First-principles data

At the r²SCAN+rVV10 level, La6GeAs2Te3 (space group C2/m) shows a nearest neighbours (La–Ge) of 3.04 Å, a nearest neighbours (La–As) of 3.05 Å and a nearest neighbours (La–Te) of 3.28 Å. At the r²SCAN+rVV10 level, Sr3Cu2Zn2Bi4 (space group P-3m1) shows a nearest neighbours (Cu–Bi) of 2.66 Å, a nearest neighbours (Zn–Bi) of 2.77 Å and a nearest neighbours (Sr–Bi) of 3.37 Å. At the r²SCAN+rVV10 level, LaY2In3Te6 (space group C2/m) shows a nearest neighbours (Y–Te) of 3.09 Å, a nearest neighbours (La–Te) of 3.20 Å and a nearest neighbours (In–Te) of 3.33 Å. According to r²SCAN+rVV10, RbTlMgCl6 (space group P312) has a nearest neighbours (Mg–Cl) of 2.51 Å, a nearest neighbours (Tl–Cl) of 2.60 Å and a nearest neighbours (Rb–Cl) of 3.24 Å. According to r²SCAN+rVV10, K4U3PuS8 (space group R-3m) has a nearest neighbours (U–S) of 2.82 Å, a nearest neighbours (Pu–S) of 2.83 Å and a nearest neighbours (K–S) of 3.17 Å. According to r2SCAN, V4Si2N (space group Pbam) has a nearest neighbours (V–N) of 1.98 Å and a nearest neighbours (V–Si) of 2.47 Å. At the r2SCAN level, Ca2MgUS6 (space group P21/c) shows a nearest neighbours (U–S) of 2.54 Å, a nearest neighbours (Mg–S) of 2.59 Å and a nearest neighbours (Ca–S) of 2.83 Å. According to r2SCAN, BaMgCuAs2 (space group I-4m2) has a nearest neighbours (Cu–As) of 2.58 Å, a nearest neighbours (Mg–As) of 2.58 Å and a nearest neighbours (Ba–As) of 3.46 Å. According to r2SCAN, NiRuTe4 (space group P21/c) has a nearest neighbours (Ru–Te) of 2.66 Å and a nearest neighbours (Ni–Te) of 2.70 Å. At the r2SCAN level, TiTaGaC (space group P-6m2) shows a nearest neighbours (Ti–C) of 2.10 Å, a nearest neighbours (Ta–C) of 2.18 Å, a nearest neighbours (Ti–Ga) of 2.80 Å and a nearest neighbours (Ta–Ga) of 2.81 Å. At the r²SCAN+U level, MgNiP2O7 (space group P21/c) shows a nearest neighbours (P–O) of 1.50 Å, a nearest neighbours (Mg–O) of 1.96 Å and a nearest neighbours (Ni–O) of 2.03 Å. According to r²SCAN+rVV10, Ba4BiS2 (space group Cmcm) has a nearest neighbours (Ba–S) of 3.08 Å and a nearest neighbours (Ba–Bi) of 3.51 Å. At the r2SCAN level, V5Mo5Si6 (space group Amm2) shows a nearest neighbours (V–V) of 2.41 Å, a nearest neighbours (V–Si) of 2.48 Å and a nearest neighbours (Mo–Si) of 2.49 Å. At the r2SCAN level, TbIrSi3 (space group I4mm) shows a nearest neighbours (Ir–Si) of 2.32 Å and a nearest neighbours (Tb–Si) of 3.06 Å. According to r2SCAN, TaMnFeSi (space group F-43m) has a nearest neighbours (Mn–Si) of 2.51 Å, a nearest neighbours (Ta–Fe) of 2.51 Å and a nearest neighbours (Ta–Mn) of 2.51 Å. At the r²SCAN+U level, SrInPuBr6 (space group P-31c) shows a nearest neighbours (Pu–Br) of 2.89 Å, a nearest neighbours (Sr–Br) of 3.05 Å and a nearest neighbours (In–Br) of 3.32 Å. At the r2SCAN level, TiPd2Au (space group P4/mmm) shows a nearest neighbours (Pd–Pd) of 2.71 Å, a nearest neighbours (Ti–Pd) of 2.72 Å and a nearest neighbours (Pd–Au) of 2.79 Å. According to r2SCAN, CaNi2Cu3 (space group P6/mmm) has a nearest neighbours (Ni–Cu) of 2.44 Å and a nearest neighbours (Ca–Ni) of 2.86 Å. According to r2SCAN, FePd4Zn3 (space group P4/mmm) has a nearest neighbours (Pd–Zn) of 2.64 Å and a nearest neighbours (Fe–Pd) of 2.66 Å. At the r2SCAN level, V4GaC2As (space group P-6m2) shows a nearest neighbours (V–C) of 2.02 Å, a nearest neighbours (V–As) of 2.51 Å and a nearest neighbours (V–Ga) of 2.70 Å. According to r²SCAN+rVV10, Cs2LaNpSe4 (space group P-3m1) has a nearest neighbours (Np–Se) of 2.98 Å, a nearest neighbours (La–Se) of 3.02 Å and a nearest neighbours (Cs–Se) of 3.60 Å. According to r²SCAN+rVV10, C9H9N3O6RbS2V (space group P-1) has a nearest neighbours (O–H) of 0.97 Å, a nearest neighbours (C–H) of 1.08 Å, a nearest neighbours (O–N) of 1.23 Å, a nearest neighbours (C–N) of 1.30 Å, a nearest neighbours (C–O) of 1.30 Å and a nearest neighbours (C–C) of 1.37 Å. At the r2SCAN level, ZrIrIn2 (space group Cmcm) shows a nearest neighbours (Zr–Ir) of 2.67 Å and a nearest neighbours (Ir–In) of 2.78 Å. According to r2SCAN, Co2Ni5Pt5 (space group C2/m) has a nearest neighbours (Co–Co) of 2.52 Å, a nearest neighbours (Co–Ni) of 2.54 Å, a nearest neighbours (Co–Pt) of 2.54 Å, a nearest neighbours (Ni–Pt) of 2.56 Å and a nearest neighbours (Ni–Ni) of 2.60 Å.